Calculated properties

crystal	symmetry	system	theory	remark	result	lab value
γ-vanadium dihydride	#225	-	HSE06	-	near-Fermi-level density of states (DOS, window half-width ≈ 0.4 eV) 0.390 states/eV per atom	-
chalcopyrite silver indium sulfide	-	Mo substituting for In, 1 of 8 replaced	M11	doubtful	calculated widest gap in the density of states around E$_{F}$ 4.807 eV; calculated energy gap between occupied and unoccupied states 4.807 eV	undoped AgInS2 (chalcopyrite, I-42d): band gap 1.91 eV (300 K, direct, photoconductivity)
FeCu4Pd4	I4/mmm	-	PBEsol	-	V/N 12.9 Å3/atom	-
Hf$_{3}$S$_{2}$Se$_{3}$Te	#8	2D sheet, 1-layer slab	rVV10	-	E$_{vac}$ − E$_{CBM}$ 4.96 eV	-
AuFe$_{2}$Hf$_{5}$	#140	neutral vacant Hf site (14-fold site), calculated in a cell of 32 atoms	HSE06	-	near-Fermi-level density of states (DOS, window half-width ≈ 0.4 eV) 0.599 states/eV per atom	-
MgO$_{8}$Zn$_{7}$	#5	neutral vacant O site (site 2 of 4), calculated in a cell of 32 atoms	DD-PBE0	-	calculated widest gap in the density of states around E$_{F}$ 3.438 eV; calculated energy gap between occupied and unoccupied states 3.438 eV	-
BaLiP(11$\bar{2}$0) slab	#194	6.7 Å thick layer	PBEsol	-	calculated smallest direct gap 0.239 eV	-
1T-silicon ditelluride	-	As substituting for Te, 1 of 36 replaced	optB88-vdW	doubtful	near-Fermi-level density of states (DOS, window half-width ≈ 0.4 eV) 0.432 states/eV per atom	-
zirconium triselenide	#11	Si substituting for Se (site 2 of 3), 1 of 24 replaced	r2SCAN+rVV10	-	calculated energy gap between occupied and unoccupied states 0.000 eV	-
AlAs$_{4}$In$_{5}$P$_{2}$	#1	Cd substituting for In (site 1 of 5), 1 of 15 replaced	r2SCAN	-	cell parameter a 4.199 Å; cell length b 8.438 Å; cell parameter along the c axis 9.454 Å; average distance from the dopant site to its 4 nearest neighbors 2.601 Å; volume change per atom -0.139 %	-
Al$_{2}$CNb$_{3}$(0 0 1) slab	#213	8.8 Å thick layer	r2SCAN+rVV10	-	workfunction 4.00 eV	-
dihafnium nitride(0 0 1) slab	#58	4.8 Å thick layer	r2SCAN	-	mean nearest-neighbor separation 2.112 Å; film thickness measured between the outermost atomic centers 3.087 Å; minimum interatomic distance 2.060 Å	-
Cr$_{4}$Te$_{8}$V	#164	Cd substituting for Cr (8-fold site), 1 of 8 replaced	PBEsol	-	substitution energy 0.25 eV	-
Hg2InSe	C2/m	(010) surface, 10.2 Å film	HSE06	-	calculated smallest direct gap 0.418 eV	-
CaSnSr	-	(110)-cut slab, around 11 Å in thickness	N12-SX	-	VBM depth below vacuum 3.19 eV	-
CaO$_{5}$V$_{2}$	#11	Bi substituting for Ca, 1 of 4 replaced	r2SCAN	doubtful	total spin magnetic moment of the cell 0.040 μ_B; maximum spin magnetic moment on a single atom 0.952 μ_B	-
PbSnTe$_{8}$Zn$_{4}$	#38	-	PBEsol	-	formation energy -0.22 eV atom⁻¹	-
silver aluminum sulfide(1 0 0) slab	#33	16.4 Å thick layer	optB88-vdW	-	calculated VBM–CBM gap 1.81 eV	bulk AgAlS2 (chalcopyrite, I-42d): band gap 3.13 eV
Al2B2N3As	Cm	(010) surface, 4.0 Å film	HSE06	doubtful: a label or description may not fit the structure that was computed	calculated smallest direct gap 1.813 eV	-
F$_{2}$RuY$_{2}$(1 0 0) slab	#139	5.2 Å thick layer	vdW-DF-C09	-	calculated VBM–CBM gap 0.00 eV	-
AlSc$_{2}$Zn$_{3}$	#194	-	MS-B86bl	-	near-Fermi-level density of states (DOS, window half-width ≈ 0.4 eV) 0.726 states/eV per atom	-
GaAl5	P-6m2	-	optB88-vdW	doubtful: it includes the strain energy of another functional's geometry	formation energy 0.05 eV atom⁻¹	-
Sr3Bi2	R-3c	(0001) surface, 10.8 Å film	r2SCAN	-	calculated VBM–CBM gap 0.40 eV	-
Zr3Ti3SiAs2	P-62m	(10-10) surface, 17.9 Å film	LDA	-	near-Fermi-level density of states (DOS, window half-width ≈ 0.2 eV) 0.711 states/eV per atom	-
As$_{4}$Ga$_{3}$In	#6	-	r2SCAN0	-	calculated widest gap in the density of states around E$_{F}$ 1.638 eV; calculated energy gap between occupied and unoccupied states 1.638 eV	In0.25Ga0.75As (alloy, F-43m): band gap 1.18 eV (film, strained on GaAs, optical measurement)
Ge$_{2}$SbSr$_{5}$	#69	neutral Ge-on-Sb antisite, 32-atom cell, μ$_{i}$ = μ$_{i}$(pure element)	r2SCAN	-	formation energy E$_{f}$ 1.47 eV	-
Zr2Mo3Si4	P21/c	neutral Ar interstitial, 36-atom cell, from the pure elements	HSE06	doubtful: it includes the strain energy of another functional's geometry	formation energy E$_{f}$ 10.25 eV	-
AuCNS	#15	-	PBEsol	-	harmonic mean of the directional hole effective masses 0.931 m_e	-
Co$_{4}$CuNi	#156	-	r2SCAN	-	total spin magnetic moment of the cell 46.74 μ_B; maximum spin magnetic moment on a single atom 1.913 μ_B	-
GaHfMgRh	#216	-	HSE06	-	near-Fermi-level density of states (DOS, window half-width ≈ 0.4 eV) 0.371 states/eV per atom	-
Ni3Cu7	C2/m	(010) surface, 3.5 Å film	PBEsol+DMFT	-	largest long-lived d-shell local moment in the paramagnetic state 0.492 μ_B; largest instantaneous d-shell magnetic moment 0.987 μ_B; quasiparticle mass enhancement 1/Z 2.370	-
Pt3B	P6322	Se substituting for B, 1 in 6	PBEsol	-	near-Fermi-level density of states (DOS, window half-width ≈ 0.4 eV) 0.506 states/eV per atom	-